Computed values

When YCuPdIn [F-43m] (using the YPtPdIn cell parameters) is calculated with HSE06 (remark: without LO-TO splitting), the highest phonon wavenumber at q = 0 (without LO–TO splitting) is 172 1/cm.

When Y2InSbO7 [Ama2] is calculated with PBEsol, the harmonic mean of the directional hole effective masses is 2.136 m_0, the G_H is 80.97 GPa, the VRH Young's modulus is 208.4 GPa, the Poisson's ratio from the Hill-averaged bulk and shear moduli is 0.287 and the speed of sound (longitudinal, polycrystalline) is 6.599 km s⁻¹.